Simulation summary

DFT-r2SCAN run on monoclinic ordered Mg0.75Zn0.25O (space group C2/c), point defect V_O⁰ (next to 4 Mg and 2 Zn), 32-atom cell finished: mean outward shift of the defect site's first shell of neighbours = -0.042 Å, largest shift of a host atom = 0.443 Å
r2SCAN+rVV10 run on monoclinic ordered WS0.25Te1.75 (space group Pm), point defect V_W⁰ (site 3 of 4), 24-atom cell finished: mean outward shift of the defect site's first shell of neighbours = 0.018 Å, largest shift of a host atom = 0.536 Å
DFT-r2SCAN run on monoclinic Hf4GaN2 (space group P21/m), point defect V_Hf⁰ (3-fold site), 28-atom cell finished: mean outward shift of the defect site's first shell of neighbours = 0.105 Å, largest shift of a host atom = 0.274 Å
DFT-r2SCAN run on tetragonal Mg2NiGa8 (space group P4/mmm), point defect V_Mg⁰, 33-atom cell finished: mean outward shift of the defect site's first shell of neighbours = -0.111 Å, largest shift of a host atom = 0.166 Å
DFT-PBEsol run on monoclinic K2IrBr6 (space group C2/m), point defect Br_Ir⁰, 36-atom cell (remark: doubtful: the result may have an error that comes from the set-up or the analysis) finished: mean outward shift of the defect site's first shell of neighbours = 0.111 Å
DFT-r2SCAN run on cubic W3Ge (space group Pm-3n), point defect V_Ge⁰, 32-atom cell finished: mean outward shift of the defect site's first shell of neighbours = -0.062 Å, largest shift of a host atom = 0.066 Å
DFT-r2SCAN run on Mg7TiH16 (space group Fm-3m), neutral Mg vacancy (site 2 of 2), 24-atom cell finished: mean outward shift of the defect site's first shell of neighbours = 0.217 Å, largest shift of a host atom = 0.249 Å
DFT-r2SCAN run on Mg2Zr3Pd3 (space group P63/mcm), neutral Mg-on-Zr antisite, 32-atom cell finished: mean outward shift of the defect site's first shell of neighbours = -0.007 Å, largest shift of a host atom = 0.064 Å